Simulation summary

SnNi<sub>3</sub>Pt<sub>4</sub> (space group I4/mmm, No. 139), (100)-layered antiferromagnetic order / DFT-r2SCAN / volume 14.1 Å³/atom
SrN<sub>6</sub> (space group P2<sub>1</sub>/m, No. 11) / DFT-r2SCAN / electron effective mass 1.47 m_e
Hf<sub>4</sub>Si<sub>2</sub>CN (space group P-3m1, No. 164) / MACE-MPA-0 (machine-learned potential) / volume 15.3 Å³/atom
HI (space group Fm-3m, No. 225), at a pressure of 1.5 GPa / r2SCAN+rVV10 / lattice constant a 5.230 Å / density 5.939 g/cm³ / mean distance to the nearest neighbour 2.615 Å / mean distance from the I site to its 6 nearest neighbours 2.615 Å [experiment: HI (phase not stated) at ambient pressure: density = 3.58 g/cm³ (corrected to 0 K)]